Computed values

Task: estimate the r²SCAN result for a Ta(i) center in m-hafnium(IV) oxide (spin magnetic moments of 0 and 1 μB in charge states +5 and +4, respectively) (remark: the same atoms are lower as another defect; an unsure charge correction; such values missed their lab check).
Answer: emission width at 0 K (electron capture at charge +5) 0.50 eV

Task: estimate the HISS result for a P(N) center in beta-trisilicon tetranitride in P6_3/m (3-coordinate N site, mean N–Si bond length 1.73 Å, spin-only moments 1 μB (charge +1) and 0 μB (charge 0), charge 0 in a higher-lying local minimum) (remark: one charge is never the lowest (negative U); such values missed their lab check).
Answer: emission width at 0 K (electron capture at charge +1) 0.64 eV and emission width at 0 K (hole capture at charge 0) 0.60 eV

Task: estimate the HSE06 result for vanadium at a substitutional site in elemental silicon-I (spin magnetic moments of 1 and 2 μB in charge states 0 and -1, respectively) (remark: the spin is unsure; such values missed their lab check).
Answer: emission width at 0 K (electron capture at charge 0) 0.07 eV and emission width at 0 K (hole capture at charge -1) 0.07 eV

Task: estimate the HSE06 result for S on O's site in monoclinic ZrO2 in P21/c (on the O site with 3 Zr neighbours at a mean 2.09 Å, net spin 0 μB at charge +6 and 1 μB at charge +5, in a metastable form at charge +5) (remark: it has rearranged away from the named sites; one charge is never the lowest (negative U); an unsure charge correction; the host also self-traps holes; such values missed their lab check).
Answer: emission width at 0 K (hole capture at charge +5) 0.55 eV

Q: What does r²SCAN give for a V(Al) center in alpha-aluminum(III) oxide in R-3c (spin magnetic moments of 3 and 2 μB in charge states 0 and -1, respectively) (remark: the spin is unsure; such values missed their lab check)?
A: The emission width at 0 K (electron capture at charge 0) is 0.57 eV.

Task: estimate the HISS result for Zr on La's site in hexagonal La2O3 in P-3m1 (net spin 0 μB at charge +1 and 1 μB at charge 0, in a metastable form at charge +1) (remark: the host also self-traps holes; such values missed their lab check).
Answer: emission width at 0 K (hole capture at charge 0) 0.52 eV

Q: What does DD-r2SCAN give for a Pt(Si) center in 4H-carborundum in P6_3mc (hexagonal Si site, spin moment 2 μB in charge state 0 and 3 μB in charge state -1) (remark: the spin is unsure; such values missed their lab check)?
A: The emission width at 0 K (electron capture at charge 0) is 0.37 eV and the emission width at 0 K (hole capture at charge -1) is 0.34 eV.

Task: estimate the HSE06 result for a V(N) center in sinoite (disilicon dinitride oxide) (spin magnetic moments of 0 and 1 μB in charge states -1 and -2, respectively) (remark: such values missed their lab check).
Answer: emission width at 0 K (hole capture at charge -2) 0.62 eV

Q: What does DD-r2SCAN give for interstitial Au in α-quartz SiO2 in P3221 (net spin 1 μB at charge 0 and 0 μB at charge -1, in a metastable form at charge 0) (remark: one charge is never the lowest (negative U); such values missed their lab check)?
A: The emission width at 0 K (electron capture at charge 0) is 0.58 eV and the emission width at 0 K (hole capture at charge -1) is 0.56 eV.

Q: What does HISS give for an Ir(Ga) center in alpha-gallium mononitride (spin magnetic moments of 0 and 1 μB in charge states +2 and +1, respectively) (remark: such values missed their lab check)?
A: The emission width at 0 K (electron capture at charge +2) is 0.46 eV and the emission width at 0 K (hole capture at charge +1) is 0.44 eV.

Q: What does HSE06 give for Hg on Ga's site in β-Ga2O3 in C2/m (on the Ga site with 6 O neighbours at a mean 2.00 Å, net spin 2 μB at charge +1 and 1 μB at charge 0) (remark: such values missed their lab check)?
A: The emission width at 0 K (electron capture at charge +1) is 0.46 eV.

Q: What does HISS give for the H(i)–V(Ge) complex in diamond-cubic germanium in Fd-3m (spin magnetic moments of 1 and 0 μB in charge states 0 and -1, respectively) (remark: the spin is unsure; a lower electronic state was found; such values missed their lab check)?
A: The emission width at 0 K (electron capture at charge 0) is 0.10 eV and the emission width at 0 K (hole capture at charge -1) is 0.10 eV.

Task: estimate the r²SCAN result for a V(O) center in ordered Hf0.5Zr0.5O2 in Pc (O site, 2 Hf + 2 Zr neighbours at a mean 2.19 Å, net moment 1 μB at charge -1 and 0 μB at charge -2) (remark: one charge would lose its carrier to a band; the host also self-traps holes; such values missed their lab check).
Answer: emission width at 0 K (hole capture at charge -2) 0.46 eV

Q: What does HISS give for the V(O)–V(O) complex in B4 zinc monoxide (spin magnetic moments of 1 and 0 μB in charge states +3 and +2, respectively) (remark: one charge is never the lowest (negative U); the pair isn't bound at some charges; such values missed their lab check)?
A: The emission width at 0 K (electron capture at charge +3) is 0.36 eV.

Q: What does HSE06 give for a V(In) center in CuAu-I ordered In0.5Ga0.5As (spin magnetic moments of 1 and 2 μB in charge states 0 and -1, respectively) (remark: a lower electronic state was found; such values missed their lab check)?
A: The emission width at 0 K (electron capture at charge 0) is 0.15 eV.

Task: estimate the HISS result for an Au(Ga) center in zinc-blende gallium monophosphide (spin magnetic moments of 1 and 0 μB in charge states -1 and -2, respectively) (remark: such values missed their lab check).
Answer: emission width at 0 K (electron capture at charge -1) 0.14 eV and emission width at 0 K (hole capture at charge -2) 0.14 eV